Computed values

[r2SCAN ΔSCF on r2SCAN+rVV10 geometries] Ge(100)-(2×1) with every dimer capped by one OH and one H, the OH groups aligned on one side of the row, surface Ge atom (bonded to 3 Ge, and to Si of the adsorbate; 1.6 Å below the adsorbate-free surface's top heavy atom) beside reacted Si2H6 (split into H3OSi (with OH from the slab, on Ge) and H4Si (with no bond to the surface)), at a coverage of 0.78/nm² (remark: its lab check passed, but had no case like this; a 3p hole stands in for the 3d one; other products may be lower): Ge 3d5/2 core ionization energy (relative to the vacuum level of the surface with no adsorbate, calibrated using one experimental peak) = 33.79 eV, Ge 3d5/2 binding energy shift relative to the substrate peak = -0.06 eV, Ge 3d5/2 XPS shift due to initial-state effects, measured from the substrate's own peak = -0.16 eV, final-state relaxation term in BE(Ge 3d5/2) − BE(substrate Ge 3d5/2) = 0.10 eV